Simulation summary

At the r2SCAN meta-GGA level, C at a vacancy of Ni near Ni on Si's site in NiSi2 (Fm-3m) (remark: the real crystal may never be dilute in its defects; may depend on the cell's size) shows a distance from the C defect atom to the nearest Ni site of the perfect lattice of 1.03 Å.